Calculated properties

sphalerite zinc monoselenide, boron dopant on a zinc site, net charge +1 per defect, number density 1 x 10^20/cm^3, scattering by free charge carriers excluded | r2SCAN + T-matrix and Boltzmann transport (remark: this method missed its lab check on dopants that give free carriers; the defect's scattering is probably a little low) | κL (300 K, boundary MFP 20 nm): 3.50 W/m-K | κL (300 K, boundary MFP 100 nm): 6.58 W/m-K | κL (300 K, boundary MFP 1000 nm): 10.9 W/m-K
cubic aluminum monophosphide, antimony dopant on an aluminum site, net charge +2 per defect, number density 1 x 10^20/cm^3, scattering by free charge carriers excluded | r2SCAN + T-matrix and Boltzmann transport (remark: this method missed its lab check on dopants that give free carriers; the defect's scattering is probably a little low) | phonon thermal conductivity at 300 K with defect-induced force-constant changes but no mass difference: 85.6 W/m-K
rhombohedral IGZO [R3m, rhombohedral], lithium dopant on an indium site, ordered host, defect charge -2, defect density 1E20/cm³, carrier scattering of phonons omitted, direction-averaged | PBEsol (partly with r2SCAN force constants) + T-matrix and Boltzmann transport (remark: the same calculation in r2SCAN missed its lab check on dopants that give free carriers; the real, disordered material conducts heat much less well; rough, as an atom is too loosely held to be harmonic) | κL (300 K, defect mass perturbation only): 21.5 W/m-K
4H-carborundum, aluminum dopant on a carbon site, polytype 4H, C h-site, defect charge +1, spin 2S = 2, no carrier-phonon scattering, N_def = 1×10²⁰ cm⁻³ | HSE06 (partly with r2SCAN force constants) + T-matrix and Boltzmann transport (remark: the same calculation in r2SCAN missed its lab check on dopants that give free carriers; the defect's scattering is probably a little low; leaves out scattering by the defect's spin or reorientation; from a small supercell, whose images affect the defect strongly) | in-plane (⊥ c) lattice thermal conductivity at 300 K: 174 W/m-K | lattice contribution to the thermal conductivity in the c direction at 300 K: 160 W/m-K
cubic diamond (carbon), interstitial chlorine, q = +1, no scattering by free electrons or holes | HSE06 (partly with r2SCAN force constants) + T-matrix and Boltzmann transport (remark: the same calculation in r2SCAN missed its lab check on dopants that give free carriers; from a small supercell, whose images affect the defect strongly) | κph (T = 300 K, n_def = 1 × 10¹⁷ cm⁻³): 2590 W/m-K | lattice thermal conductivity at 300 K for a defect concentration of 1 × 10¹⁸ cm⁻³: 2400 W/m-K | phonon thermal conductivity at 300 K and a defect density of 1 × 10¹⁹ cm⁻³: 1570 W/m-K | 300 K lattice thermal conductivity at a defect density of 1E20 cm-3: 577 W/m-K
cubic boron nitride [F-43m, cubic], interstitial phosphorus, net charge +3 per defect, number density 1 x 10^20/cm^3, scattering by free charge carriers excluded | r2SCAN + T-matrix and Boltzmann transport (remark: this method missed its lab check on dopants that give free carriers; the defect's scattering is probably a little low) | κL (300 K, boundary MFP 20 nm): 46.9 W/m-K | κL (300 K, boundary MFP 100 nm): 94.8 W/m-K | κL (300 K, boundary MFP 1000 nm): 158 W/m-K
diamond-cubic Ge [Fd-3m], Bi on Ge's site, charge +1, no free-carrier scattering, 1e20 defects/cm³ | r2SCAN + T-matrix and Boltzmann transport (remark: this method missed its lab check on dopants that give free carriers) | κL (300 K, defect mass perturbation only): 38.2 W/m-K | phonon thermal conductivity at 300 K with defect-induced force-constant changes but no mass difference: 52.3 W/m-K
wurtzite GaN [P63mc], Ru on Ga's site, charge +1, no free-carrier scattering, 1e20 defects/cm³, averaged over directions | HSE06 (partly with r2SCAN force constants) + T-matrix and Boltzmann transport (remark: the same calculation in r2SCAN missed its lab check on dopants that give free carriers; the defect's scattering is probably a little low; from a small supercell, whose images affect the defect strongly) | κL (300 K, boundary MFP 20 nm): 17.6 W/m-K | κL (300 K, boundary MFP 100 nm): 40.3 W/m-K | κL (300 K, boundary MFP 1000 nm): 81.6 W/m-K
3C-gallium monophosphide, cobalt dopant on a gallium site, q = -1, 3 unpaired spins, without phonon-carrier scattering | PBEsol (partly with r2SCAN force constants) + T-matrix and Boltzmann transport (remark: the same calculation in r2SCAN missed its lab check on dopants that give free carriers; the defect's scattering is probably a little low; leaves out scattering by the defect's spin or reorientation; the change in the bonds probably reaches beyond the atoms calculated) | κph (T = 300 K, n_def = 1 × 10¹⁷ cm⁻³): 96.9 W/m-K | lattice thermal conductivity at 300 K for a defect concentration of 1 × 10¹⁸ cm⁻³: 96.6 W/m-K | phonon thermal conductivity at 300 K and a defect density of 1 × 10¹⁹ cm⁻³: 94.0 W/m-K | 300 K lattice thermal conductivity at a defect density of 1E20 cm-3: 77.2 W/m-K | lattice thermal conductivity at 300 K for a defect concentration of 1 × 10²¹ cm⁻³: 41.5 W/m-K
alpha-aluminum(III) oxide [R-3c, rhombohedral], zirconium dopant on an aluminum site, net charge +1 per defect, number density 1 x 10^20/cm^3, scattering by free charge carriers excluded | PBEsol (partly with r2SCAN force constants) + T-matrix and Boltzmann transport (remark: the same calculation in r2SCAN missed its lab check on dopants that give free carriers; the defect's scattering is probably a little low) | in-plane (⊥ c) lattice thermal conductivity at 300 K: 26.9 W/m-K | lattice contribution to the thermal conductivity in the c direction at 300 K: 26.5 W/m-K
monoclinic gallium sesquioxide, antimony dopant on a gallium site, octahedral Ga site, +2 charge state, free-carrier scattering neglected, defect concentration 1×10²⁰ cm⁻³, directionally averaged | HSE06 (partly with r2SCAN force constants) + T-matrix and Boltzmann transport (remark: the same calculation in r2SCAN missed its lab check on dopants that give free carriers; the defect's scattering is probably a little low) | κL (300 K, boundary MFP 20 nm): 5.22 W/m-K | κL (300 K, boundary MFP 100 nm): 8.24 W/m-K | κL (300 K, boundary MFP 1000 nm): 12.3 W/m-K
monoclinic hafnium(IV) oxide [P2₁/c, monoclinic], interstitial iron, charge state +3, 3 unpaired electrons, free-carrier scattering neglected, directionally averaged | PBEsol (partly with r2SCAN force constants) + T-matrix and Boltzmann transport (remark: the same calculation in r2SCAN missed its lab check on dopants that give free carriers; the defect's scattering is probably a little low; leaves out scattering by the defect's spin or reorientation; the host's anharmonic force constants fit less well than usual) | κph (T = 300 K, n_def = 1 × 10¹⁷ cm⁻³): 13.1 W/m-K | lattice thermal conductivity at 300 K for a defect concentration of 1 × 10¹⁸ cm⁻³: 13.1 W/m-K | phonon thermal conductivity at 300 K and a defect density of 1 × 10¹⁹ cm⁻³: 12.7 W/m-K | 300 K lattice thermal conductivity at a defect density of 1E20 cm-3: 10.2 W/m-K | lattice thermal conductivity at 300 K for a defect concentration of 1 × 10²¹ cm⁻³: 5.28 W/m-K
wurtzite AlN [P63mc], O on N's site, charge -1, O relaxed off the site, no free-carrier scattering, 1e20 defects/cm³, averaged over directions | HSE06 (partly with r2SCAN force constants) + T-matrix and Boltzmann transport (remark: the same calculation in r2SCAN missed its lab check on dopants that give free carriers) | κL (300 K, defect mass perturbation only): 339 W/m-K
β-Si3N4 [P63/m], Sb on Si's site, charge +1, no free-carrier scattering, averaged over directions | HSE06 (partly with r2SCAN force constants) + T-matrix and Boltzmann transport (remark: the same calculation in r2SCAN missed its lab check on dopants that give free carriers; the defect's scattering is probably a little low; may not be converged in the phonon mesh; this method makes the pure crystal's conductivity far too high) | κph (T = 300 K, n_def = 1 × 10¹⁷ cm⁻³): 203 W/m-K | lattice thermal conductivity at 300 K for a defect concentration of 1 × 10¹⁸ cm⁻³: 195 W/m-K | phonon thermal conductivity at 300 K and a defect density of 1 × 10¹⁹ cm⁻³: 152 W/m-K | 300 K lattice thermal conductivity at a defect density of 1E20 cm-3: 72.3 W/m-K
zinc-blende GeSi [F-43m, cubic], erbium dopant on a silicon site, ordered model, q = +1, Er relaxed off-site, without phonon–carrier scattering, n_def = 1×10²⁰ cm⁻³ | r2SCAN + T-matrix and Boltzmann transport (remark: this method missed its lab check on dopants that give free carriers; rough, as its electronic state depends on the k-points; the real, disordered material conducts heat much less well; sensitive to a small gap between the defect's levels) | κL (300 K, boundary MFP 20 nm): 6.41 W/m-K | κL (300 K, boundary MFP 100 nm): 11.0 W/m-K | κL (300 K, boundary MFP 1000 nm): 15.3 W/m-K
cubic boron monoarsenide [F-43m, cubic], antimony dopant on a boron site, defect charge +1, spin moment 1 μB, phonon-electron scattering not included | PBEsol (partly with r2SCAN force constants) + T-matrix and Boltzmann transport (remark: the same calculation in r2SCAN missed its lab check on dopants that give free carriers; leaves out scattering by the defect's spin or reorientation; rough, as it's largely extrapolated to long waves; from a small supercell, whose images affect the defect strongly) | lattice thermal conductivity at 300 K for a defect concentration of 1 × 10²¹ cm⁻³: 28.3 W/m-K